Computed values

* Ag₃Cl₂F in I4/mmm: PBE (remark: doubtful: the cell and its end members may not have kept one structure) mixing enthalpy with respect to Fm3̄m AgF and Fm3̄m AgCl 7.268 meV atom⁻¹